According to r2SCAN+U, MnP2O7(010) surface [P2_1/c, No. 14] (top layer O, then O) has an energy of occupied surface states above the valence band maximum of 0.38 eV, an unoccupied surface-state position below the conduction band edge of 0.54 eV and a scalar surface stress ½ Tr f (positive if tensile) of -0.6 N/m. At the r2SCAN meta-GGA level, Ag3PSe4(010) surface [Pmn2_1, No. 31] (top layer 2 Se, then 2 Ag) shows an energy of occupied surface states above the valence band maximum of 0.10 eV and a scalar surface stress ½ Tr f (positive if tensile) of 0.2 N/m. At the r2SCAN+U level, a (100)-oriented surface of WMo2O6 (tungsten molybdenum oxide) [P4_2/mnm, No. 136] (top layer O, then 2 O) shows an energy of occupied surface states above the valence band maximum of 0.49 eV and a scalar surface stress ½ Tr f (positive if tensile) of 0.0 N/m. According to r2SCAN meta-GGA, a (010)-oriented surface of Sr6Mg7H26 (strontium magnesium hydride) [C2/m, No. 12] (top layer half a plane of Mg2H16, then Sr6Mg5H10) has an energy of occupied surface states above the valence band maximum of 0.10 eV and a scalar surface stress ½ Tr f (positive if tensile) of 0.9 N/m. According to r2SCAN+rVV10, a (100)-oriented surface of Ba2HoInSe5 (barium holmium indium selenide) [Cmc2_1, No. 36] (top layer half a plane of Ba2HoInSe5, then Ba2HoInSe5) (remark: 4f levels left out) has an energy of occupied surface states above the valence band maximum of 0.26 eV and a scalar surface stress ½ Tr f (positive if tensile) of 0.3 N/m. According to r2SCAN meta-GGA, a (001)-oriented surface of Gd2Ti4O11 (gadolinium titanium oxide) [C2/c, No. 15] (top layer 2 O, then GdTiO) has an energy of occupied surface states above the valence band maximum of 0.32 eV and a scalar surface stress ½ Tr f (positive if tensile) of 2.0 N/m. According to r2SCAN meta-GGA, zircon-type YAsO4(101) surface (top layer Y, then 2 O) has an energy of occupied surface states above the valence band maximum of 0.40 eV and a scalar surface stress ½ Tr f (positive if tensile) of 0.5 N/m. According to r2SCAN meta-GGA, BaSr2GaO4F(101) surface [I4/mcm, No. 140] (top layer half a plane of O2F, then Sr) has an energy of occupied surface states above the valence band maximum of 0.42 eV, an unoccupied surface-state position below the conduction band edge of 0.97 eV and a scalar surface stress ½ Tr f (positive if tensile) of 0.5 N/m. At the r2SCAN meta-GGA level, KZn(HPO4)(H2PO4)·H2O(100) surface [P-1, No. 2] (top layer H, then O (out of HO2), HO (out of HO2) and HO) shows an energy of occupied surface states above the valence band maximum of 0.26 eV and a scalar surface stress ½ Tr f (positive if tensile) of -0.2 N/m. At the r2SCAN meta-GGA level, Ba3Al10GeO20(100) surface [C2/m, No. 12] (top layer 2 O, then Ba) shows an energy of occupied surface states above the valence band maximum of 0.37 eV, an unoccupied surface-state position below the conduction band edge of 1.36 eV and a scalar surface stress ½ Tr f (positive if tensile) of 3.4 N/m. At the r2SCAN+rVV10 level, C10H20CaN2O8S2(112) surface [P-1, No. 2] (top layer O, then H) shows an energy of occupied surface states above the valence band maximum of 0.36 eV and a scalar surface stress ½ Tr f (positive if tensile) of 0.1 N/m. According to r2SCAN meta-GGA, ordered Ba0.2Sr0.8O(010) surface [C2/m, No. 12] (top layer BaSr4O5, then BaSr4O5) has an energy of occupied surface states above the valence band maximum of 0.61 eV, an unoccupied surface-state position below the conduction band edge of 0.64 eV and a scalar surface stress ½ Tr f (positive if tensile) of 0.7 N/m. At the r2SCAN meta-GGA level, Sr5V3O12F(10-11) surface [P6_3/m, No. 176] (top layer half a plane of O, then Sr, O, half a plane of O and SrVO) shows an energy of occupied surface states above the valence band maximum of 0.37 eV and a scalar surface stress ½ Tr f (positive if tensile) of 0.1 N/m. At the r2SCAN meta-GGA level, ordered Hf0.5Zr0.5O2(111) surface [P-1, No. 2] (top layer O, then O and O) shows an energy of occupied surface states above the valence band maximum of 0.40 eV and a scalar surface stress ½ Tr f (positive if tensile) of 3.2 N/m. According to r2SCAN meta-GGA, a (100)-oriented surface of HfO2 (hafnium oxide) [Pca2_1, No. 29] (top layer O, then O and Hf) has an energy of occupied surface states above the valence band maximum of 0.40 eV, an unoccupied surface-state position below the conduction band edge of 0.26 eV and a scalar surface stress ½ Tr f (positive if tensile) of 2.0 N/m. At the r2SCAN meta-GGA level, the (101) surface of Rb2BiMoO4(PO4) [Ibca] (ending in half a plane of O over O, half a plane of O and Rb) shows an energy of occupied surface states above the valence band maximum of 0.41 eV and a scalar surface stress ½ Tr f (positive if tensile) of 0.5 N/m. At the r2SCAN+rVV10 level, the (100) surface of Ba5P4 [Cmce] (ending in P over 2 Ba) shows an energy of occupied surface states above the valence band maximum of 0.16 eV and a scalar surface stress ½ Tr f (positive if tensile) of 0.1 N/m. According to r2SCAN meta-GGA, a (100)-oriented surface of Zn2Ti3O8 (zinc titanium oxide) [P4_332, No. 212] (top layer Zn, then TiO4) has an energy of occupied surface states above the valence band maximum of 0.24 eV and a scalar surface stress ½ Tr f (positive if tensile) of 0.0 N/m. According to r2SCAN+rVV10, a (001)-oriented surface of CsGaCl4 (cesium gallium chloride) [Pnma, No. 62] (top layer Cl, then Cl and CsCl2) has an energy of occupied surface states above the valence band maximum of 0.21 eV and a scalar surface stress ½ Tr f (positive if tensile) of 0.1 N/m. At the r2SCAN meta-GGA level, BaY4Si5O17(100) surface [P2_1/m, No. 11] (top layer 2 O, then Y2O7) shows an energy of occupied surface states above the valence band maximum of 0.67 eV, an unoccupied surface-state position below the conduction band edge of 0.40 eV and a scalar surface stress ½ Tr f (positive if tensile) of 1.5 N/m. According to r2SCAN meta-GGA, K4P2S6·4H2O(010) surface [P2_1/c, No. 14] (top layer K, then KS) has an energy of occupied surface states above the valence band maximum of 0.19 eV and a scalar surface stress ½ Tr f (positive if tensile) of 0.1 N/m. According to r2SCAN meta-GGA, the (110) surface of NaGaCr2O8 [C2/m] (ending in half a plane of O over Cr, half a plane of O and 2 O) has an energy of occupied surface states above the valence band maximum of 0.81 eV and a scalar surface stress ½ Tr f (positive if tensile) of 0.3 N/m. According to r2SCAN meta-GGA, ordered Sr0.2Ca0.8O(101) surface [C2/m, No. 12] (top layer SrCa4O5, then SrCa4O5) has an energy of occupied surface states above the valence band maximum of 0.14 eV, an unoccupied surface-state position below the conduction band edge of 0.64 eV and a scalar surface stress ½ Tr f (positive if tensile) of 2.0 N/m. According to r2SCAN meta-GGA, the (001) surface of orthorhombic-I ZrO2 [Pbca] (ending in O over O and Zr) has an energy of occupied surface states above the valence band maximum of 0.50 eV and a scalar surface stress ½ Tr f (positive if tensile) of 0.1 N/m. According to r2SCAN+rVV10, Sr2ZnSbN(10-1) surface [P2_1/m, No. 11] (top layer Sb, then Sr) has an energy of occupied surface states above the valence band maximum of 0.22 eV, an unoccupied surface-state position below the conduction band edge of 0.21 eV and a scalar surface stress ½ Tr f (positive if tensile) of -0.2 N/m. At the r2SCAN meta-GGA level, a (010)-oriented surface of LiNdTi2O6 (lithium neodymium titanium oxide) [Pmc2_1, No. 26] (top layer 2 O, then O and Li) (remark: 4f levels left out) shows an energy of occupied surface states above the valence band maximum of 0.23 eV and a scalar surface stress ½ Tr f (positive if tensile) of 1.1 N/m. According to r2SCAN+rVV10, a (110)-oriented surface of MgAu2F8 (magnesium gold fluoride) [C2/m, No. 12] (top layer F, then AuF) has an energy of occupied surface states above the valence band maximum of 0.22 eV and a scalar surface stress ½ Tr f (positive if tensile) of -0.3 N/m. According to r2SCAN+U, the (100) surface of CaMnP2O7 [P-1] (ending in O over O) has an energy of occupied surface states above the valence band maximum of 0.56 eV and a scalar surface stress ½ Tr f (positive if tensile) of 0.6 N/m. According to r2SCAN meta-GGA, a (110)-oriented surface of KYW2O8 (potassium yttrium tungsten oxide) [C2/c, No. 15] (top layer O, then 2 O) has an energy of occupied surface states above the valence band maximum of 0.41 eV and a scalar surface stress ½ Tr f (positive if tensile) of 1.2 N/m. At the r2SCAN+U level, double perovskite Ca2CrSbO6(010) surface (top layer 2 O, then Ca) shows an energy of occupied surface states above the valence band maximum of 0.73 eV, an unoccupied surface-state position below the conduction band edge of 0.49 eV and a scalar surface stress ½ Tr f (positive if tensile) of 0.4 N/m. At the r2SCAN meta-GGA level, γ-BaP2O6(10-1) surface (top layer 2 O, then O) shows an energy of occupied surface states above the valence band maximum of 0.57 eV and a scalar surface stress ½ Tr f (positive if tensile) of 0.2 N/m. According to r2SCAN meta-GGA, the (20-1) surface of brannerite-type MgV2O6 [C2/m] (ending in O over V) has an energy of occupied surface states above the valence band maximum of 0.33 eV and a scalar surface stress ½ Tr f (positive if tensile) of 0.7 N/m.